Computed values

tetragonal CsNaSe (space group #129), start: r²SCAN; GW (G0W0@r2SCAN); theoretical band gap 4.03 eV
monoclinic GeSi5P4 (space group #12); HSE06; theoretical band gap 1.44 eV
monoclinic AlSeCl (space group #11); r2SCAN+rVV10; formation energy -1.36 eV/atom
cubic Rb2Li6Pd (space group #225); r2SCAN; formation energy 0.10 eV/atom
monoclinic BeSnF4 (space group #4); r2SCAN; largest coupling of a longitudinal thickness vibration 18.2 %; largest longitudinal piezoelectric strain coefficient 21.8 pC/N; largest longitudinal piezoelectric stress coefficient 0.68 C/m²; largest transverse coefficient e31,f of a clamped film 0.47 C/m²; largest longitudinal piezoelectric voltage coefficient 300.0 mV m/N; largest harvesting figure e31,f²/ε 4.1 GPa
Ba2Al2GeSi (space group P-6m2); r2SCAN+rVV10; formation energy -0.53 eV/atom
orthorhombic SrMgHF3 (space group #36); HSE06; formation energy -2.99 eV/atom
cubic Mn2In2O7 (space group #227); r2SCAN+U, averaged at 300 K; mean hole mass 4.28 mₑ
CuNbOCl4 (space group C2); r2SCAN+rVV10; density 3.24 g/cm³; cohesive energy 4.23 eV/atom
monoclinic AgSc(SO4)2 (space group #12); r2SCAN+rVV10; net magnetic moment 0.00 μB/atom
monoclinic Ta2MoH2 (space group #12); r2SCAN; formation energy -0.15 eV/atom
tetragonal NaMnSb (space group #129), transition: Néel; r2SCAN+rVV10 fit to orders; Curie-Weiss temperature by the fit to orders -1678 K; magnon bandwidth by the fit to orders 127 meV; magnon speed by the fit to orders 27.0 km/s
Cu3VO4 (space group I-42m); r2SCAN+rVV10; density 5.59 g/cm³; energy above competing phases 64 meV/atom; cohesive energy 4.95 eV/atom
tetragonal Li3PbSn2 (space group #123); r2SCAN; formation energy -0.31 eV/atom
cubic Li2PdSi (space group #216); r2SCAN; density 4.78 g/cm³; cohesive energy 3.52 eV/atom; states at Fermi level 0.32 per eV per atom
rhombohedral ZnPoF6 (space group #148); r2SCAN; net magnetic moment 0.00 μB/atom
tetragonal LiMgSCl (space group #123); time-dependent LDA; main peak of electron energy loss by TDDFT 17.5 eV
MgZnAs4 (space group F222); r2SCAN, on the structure from HSE06, of the electrons alone, at long wavelengths; refractive index in r2SCAN 3.332; birefringence in r2SCAN 0.317
tetragonal YThP2 (space group #141); r2SCAN; phonon-limited resistivity at 300 K 13.9 μΩ cm
monoclinic Rb2Ti2O5 (rubidium dititanate) (space group #12); r2SCAN; electronic permittivity 3.39; lowest optical vibration at Γ 60 cm⁻¹; highest vibration at Γ, with the longitudinal shift 923 cm⁻¹
cubic PtPI (space group #216); r2SCAN+rVV10, averaged at 300 K; mean hole mass 0.942 mₑ
monoclinic Al2UO6 (space group #12); DD-r2SCANH with spin-orbit coupling; excess of the least direct gap over the band gap by DD-r2SCANH 0.19 eV
BaHfF6 (space group R-3); r2SCAN; theoretical band gap 8.24 eV
monoclinic SbTeI (antimony telluride iodide) (space group #12); r2SCAN+rVV10 with independent particles and G0W0's gap, at long wavelengths; long-wave birefringence by independent particles 0.568; long-wave refractive index by independent particles 3.35
Ba2H3Cl (space group P-3m1); the Bethe-Salpeter equation (on r2SCAN's bands); binding energy of the lowest singlet exciton by the Bethe-Salpeter equation 0.339 eV; height of the first bright exciton above the lowest singlet 0.000 meV; height of the lowest singlet exciton above the lowest triplet 40.4 meV
beta-hafnium nitride iodide; r2SCAN+D4; holes' least distance to the next band, among the states near their edge 0.00 eV; hole mass in the lightest direction 0.51 mₑ; hole mass in the heaviest direction 4.16 mₑ; holes' distance to the next band at their edge 0.00 eV; mean hole mass within the layers 0.51 mₑ
monoclinic K3Nb2Cl15 (space group #5); r2SCAN+rVV10; formation energy -1.67 eV/atom
tetragonal MgHgIn (space group #99), wavelength: 300, thickness: 10; PBEsol, for the best-conducting or the mean polarisation; energy of the lowest plasmon for the best-conducting or the mean polarisation 9.86 eV
orthorhombic Na5Li4Ta3S12 (space group #31); r2SCAN; net magnetic moment 0.00 μB/atom
rhombohedral ZnIn2S4 (zinc thioindate) (space group #160); r2SCAN; mean electron effective mass 0.19 m_e
tetragonal Pt2Be (space group #139); phonons alone in PBEsol, at 300 K; mean free path of electrons at 300 K 17.7 nm
orthorhombic Ca3Zn (space group #63); linear response in PBEsol; electron-phonon coupling λ 0.29